First-principles data

Task: estimate the PET-MAD-S 1.6 (machine-learned potential) result for a neutral vacancy on the Se sublattice (site 1 of 2) in Ag2Ga2Se3Po in No. 5 (relative to the pure elements, supercell of 32 atoms).
Answer: ΔEf 2.1 eV

Q: What does r2SCAN give for a neutral Al-on-Mo antisite in WMo2Al in No. 225 (relative to the pure elements, supercell of 32 atoms)?
A: The ΔEf is -0.3 eV.

Task: estimate the r²SCAN+D3(BJ) result for a neutral Sb-on-Al antisite (next to 2 As and 2 Sb) in Al3AsSb2 in No. 119 (relative to the pure elements, supercell of 54 atoms).
Answer: ΔEf 2.1 eV

Q: What does HSE06 give for a neutral native In interstitial in ordered CuIn0.5Al0.5O2 in No. 51 (relative to the pure elements, supercell of 32 atoms) (remark: doubtful: it includes the strain energy of another functional's geometry)?
A: The ΔEf is 4.4 eV.